DFT results

* diamond cubic Si (Fd-3m), Bi on Si's site next to Zn on Si's site, net spin 1 μB at charge 0 and 0 μB at charge -1: HISS mass-weighted displacement ΔQ between charge states 0 and -1 1.53 amu^½ Å, largest shift in atomic position between the relaxed 0 and -1 charge states 0.10 Å
* P21/c HfO$_{2}$ with 3.12% of the cations replaced by Mg, charge-balanced by O vacancies at 1.56% site concentration, clamped to the polar phase's (001) plane at +1% biaxial strain, in its own lowest orientation, one quasi-random Hf31MgO63 cell: HSE06 on r2SCAN+rVV10 geometries (remark: not checked against measurements) relative energy with respect to the ferroelectric Pca2_1 film -61.2 meV per formula unit
* metal-ferroelectric-metal stack of (001)-oriented P4mm BaTiO$_{3}$ and Au(001) electrodes at zero bias, 17 cation planes thick, ending in TiO2, fcc Au strained to fit the film, abrupt single-domain model: LDA on r2SCAN+rVV10 geometries (remark: not checked against measurements; sensitive to the k-mesh; carriers spilled into the film in r2SCAN+rVV10, so barriers and fields reflect a pinned band edge, not the interface) through-thickness electric field in the film (positive along P, negative against it) -0.4 MV/cm
* amorphous multicomponent oxide with In, Ga and Zn cations in a mole ratio of 1:2:1, Zn atom (neighbours O at 1.87, 1.95 and 1.96 Å; nearest metal Ga at 2.98 Å; 1.88 Å from the defect) at an O vacancy (charge +1; the missing O was bonded to 2 Ga and 1 Zn; nearest metals Ga at 1.9 Å, Zn at 1.9 Å, Ga at 1.9 Å, Ga at 3.1 Å and Ga at 3.3 Å): LAK on r2SCAN geometries (remark: a learned potential made the glass; the structure isn't a minimum in HSE06; this form is never the stable one in HSE06) l = 0 component of the spin population in the atom's PAW augmentation sphere 0.005 electrons, l = 1 projected spin population in the atom's PAW augmentation sphere 0.021 electrons, d-projected spin population within the atomic PAW sphere 0.016 electrons